Computed values

* Ir2PtNiSi4 (Pm): DFT (r2SCAN) density of states within about 0.2 eV of the Fermi energy 0.216 states/eV per atom
* TiVCSn (P3m1), at 12 GPa: DFT (PBE) density of states within about 0.2 eV of the Fermi energy 0.830 states/eV per atom, near-E_F spin polarization 12.95 %, maximum local spin moment 0.417 Bohr magnetons
* Be4CuAl (F-43m), -1.5% biaxial strain in the (110) plane: vdW-DF2 density of states within about 0.2 eV of the Fermi energy 0.131 states/eV per atom
* HfZr2CN2 (I4mm), (001) biaxial strain, ε_∥ = +2.4%, ε_⊥ = 0: DFT (PBE) density of states within about 0.2 eV of the Fermi energy 0.287 states/eV per atom, E_strained − E_unstrained 25.49 meV atom⁻¹, average in-plane stress (σ_xx + σ_yy)/2 (tensile > 0) 12.98 GPa